[r2SCAN] Ti2Os4SnSi in P4/mmm, (112) surface: surface energy = 2.40 J m⁻²
[r2SCAN] La5Y3O12 in P1, (310) slab: surface energy = 1.04 J m⁻²
[r2SCAN] BaGe2 in Pnma, (210) slab: surface energy = 0.46 J m⁻²
[r2SCAN+rVV10] TeSe in P1, (010) slab: surface energy = 0.22 J m⁻²
[r2SCAN] CuZn2GaTe4 in I-42m, (102) surface: surface energy = 0.36 J m⁻²
[r2SCAN] GaAl4N5 in I-4, (312) surface: surface energy = 2.43 J m⁻²
[r2SCAN] Ti3Mo2Ru2 in R-3m, (10-10) slab: surface energy = 2.93 J m⁻²
[r2SCAN] CsRbSn2P2 in Pmc21, (001) slab: surface energy = 0.26 J m⁻²
[r2SCAN] ScZn3As3 in P63mc, (0001) slab (remark: may be polar): surface energy = 0.57 J m⁻²
[r2SCAN] Co5MnAu6O12 in C2/m, (10-10) surface: surface energy = 1.24 J m⁻²
[r2SCAN] Y5Ni10Al2 in Cm, (10-1) slab, NM calculation: surface energy = 1.58 J m⁻²
[r2SCAN] perovskite CaSnO3, (121) slab: surface energy = 1.45 J m⁻²
[r2SCAN] Re2Si3 in I4/mmm, (112) surface: surface energy = 2.26 J m⁻²
[r2SCAN] inverse spinel MgGa2O4 in Imma, (211) surface: surface energy = 1.66 J m⁻²
[r2SCAN+rVV10] Hf3Ti3Ru8Sn2 in Pm-3m, (210) slab: surface energy = 2.93 J m⁻²
[r2SCAN] Ni2ZnGe in Fm-3m, (211) surface, no spin: surface energy = 1.38 J m⁻²